gaseous GeMe3(vinyl), name: trimethyl(vinyl)germane by binary-encounter-Bethe (BEB) theory on G0W0 levels//ωB97X-D3(BJ) (remark: not checked against measurements) -> electron-impact total ionization cross section (TICS) at 10 eV 0.0247 Å², electron-impact total ionization cross section (TICS) at 12 eV 0.821 Å², electron-impact total ionization cross section (TICS) at 15 eV 2.77 Å², electron-impact total ionization cross section (TICS) at 20 eV 7.26 Å², electron-impact total ionization cross section (TICS) at 30 eV 13.5 Å², electron-impact total ionization cross section (TICS) at 50 eV 18.1 Å²
gaseous iPr-amd, name: the neutral radical of the N,N'-diisopropylacetamidinato ligand by binary-encounter-Bethe (BEB) theory on G0W0 levels//ωB97X-D3(BJ) (remark: not checked against measurements) -> electron-impact total ionization cross section (TICS) at 10 eV 0.117 Å², electron-impact total ionization cross section (TICS) at 12 eV 0.790 Å², electron-impact total ionization cross section (TICS) at 15 eV 3.19 Å², electron-impact total ionization cross section (TICS) at 20 eV 9.18 Å², electron-impact total ionization cross section (TICS) at 30 eV 18.0 Å², electron-impact total ionization cross section (TICS) at 50 eV 25.3 Å²
gaseous La(NH2)(OiPr)2, name: amidodiisopropoxolanthanum by binary-encounter-Bethe (BEB) theory on G0W0 levels//ωB97X-D3(BJ) (remark: not checked against measurements) -> electron-impact total ionization cross section (TICS) at 10 eV 0.541 Å², electron-impact total ionization cross section (TICS) at 12 eV 1.87 Å², electron-impact total ionization cross section (TICS) at 15 eV 5.20 Å², electron-impact total ionization cross section (TICS) at 20 eV 11.9 Å², electron-impact total ionization cross section (TICS) at 30 eV 21.4 Å², electron-impact total ionization cross section (TICS) at 50 eV 29.4 Å²
gaseous Pt(OH)2, name: dihydroxoplatinum by binary-encounter-Bethe (BEB) theory on G0W0 levels//ωB97X-D3(BJ) (remark: not checked against measurements; a ground state's spin is unsure) -> electron-impact total ionization cross section (TICS) at 10 eV 0.0111 Å², electron-impact total ionization cross section (TICS) at 12 eV 0.512 Å², electron-impact total ionization cross section (TICS) at 15 eV 1.86 Å², electron-impact total ionization cross section (TICS) at 20 eV 4.16 Å², electron-impact total ionization cross section (TICS) at 30 eV 7.30 Å², electron-impact total ionization cross section (TICS) at 50 eV 10.0 Å²
gaseous FeI2(CO), name: carbonyldiiodoiron by binary-encounter-Bethe (BEB) theory on G0W0 levels//ωB97X-D3(BJ) (remark: not checked against measurements) -> electron-impact total ionization cross section (TICS) at 10 eV 0.205 Å², electron-impact total ionization cross section (TICS) at 12 eV 2.04 Å², electron-impact total ionization cross section (TICS) at 15 eV 4.92 Å², electron-impact total ionization cross section (TICS) at 20 eV 8.64 Å², electron-impact total ionization cross section (TICS) at 30 eV 13.5 Å², electron-impact total ionization cross section (TICS) at 50 eV 16.7 Å²
gaseous SnMe2(OMe)2, name: dimethoxodimethyltin by binary-encounter-Bethe (BEB) theory on Hartree-Fock orbitals with an ωB97M-V threshold (remark: not checked against measurements) -> electron-impact total ionization cross section (TICS) at 10 eV 0.0495 Å²
gaseous FeCl2(CO)2, name: dicarbonyldichloroiron by binary-encounter-Bethe (BEB) theory on Hartree-Fock orbitals with an ωB97M-V threshold (remark: not checked against measurements) -> electron-impact total ionization cross section (TICS) at 10 eV 0.0158 Å², electron-impact total ionization cross section (TICS) at 12 eV 0.172 Å², electron-impact total ionization cross section (TICS) at 15 eV 1.73 Å²
gaseous GaH2(OtBu), name: (tert-butoxo)dihydridogallium by binary-encounter-Bethe (BEB) theory on Hartree-Fock orbitals with an ωB97M-V threshold (remark: not checked against measurements) -> electron-impact total ionization cross section (TICS) at 10 eV 0.0215 Å²
gaseous SiF(NMe2), name: (dimethylamido)fluorosilicon by binary-encounter-Bethe (BEB) theory on G0W0 levels//ωB97X-D3(BJ) (remark: not checked against measurements) -> electron-impact total ionization cross section (TICS) at 10 eV 0.122 Å², electron-impact total ionization cross section (TICS) at 12 eV 0.727 Å², electron-impact total ionization cross section (TICS) at 15 eV 1.74 Å², electron-impact total ionization cross section (TICS) at 20 eV 4.30 Å², electron-impact total ionization cross section (TICS) at 30 eV 8.24 Å², electron-impact total ionization cross section (TICS) at 50 eV 11.6 Å²
gaseous GeHEt3, name: triethylgermane by binary-encounter-Bethe (BEB) theory on G0W0 levels//ωB97X-D3(BJ) (remark: not checked against measurements) -> electron-impact total ionization cross section (TICS) at 10 eV 0.0203 Å², electron-impact total ionization cross section (TICS) at 12 eV 0.760 Å², electron-impact total ionization cross section (TICS) at 15 eV 3.13 Å², electron-impact total ionization cross section (TICS) at 20 eV 8.51 Å², electron-impact total ionization cross section (TICS) at 30 eV 16.1 Å², electron-impact total ionization cross section (TICS) at 50 eV 21.8 Å²
gaseous YCl2(NMe2), name: dichloro(dimethylamido)yttrium by binary-encounter-Bethe (BEB) theory on G0W0 levels//ωB97X-D3(BJ) (remark: not checked against measurements) -> electron-impact total ionization cross section (TICS) at 10 eV 0.183 Å², electron-impact total ionization cross section (TICS) at 12 eV 0.860 Å², electron-impact total ionization cross section (TICS) at 15 eV 3.62 Å², electron-impact total ionization cross section (TICS) at 20 eV 8.30 Å², electron-impact total ionization cross section (TICS) at 30 eV 14.4 Å², electron-impact total ionization cross section (TICS) at 50 eV 19.3 Å²
gaseous SeH(NH2), name: amidohydridoselenium by binary-encounter-Bethe (BEB) theory on G0W0 levels//ωB97X-D3(BJ) (remark: not checked against measurements) -> electron-impact total ionization cross section (TICS) at 10 eV 0.163 Å², electron-impact total ionization cross section (TICS) at 12 eV 0.757 Å², electron-impact total ionization cross section (TICS) at 15 eV 1.84 Å², electron-impact total ionization cross section (TICS) at 20 eV 3.58 Å², electron-impact total ionization cross section (TICS) at 30 eV 5.85 Å², electron-impact total ionization cross section (TICS) at 50 eV 7.47 Å²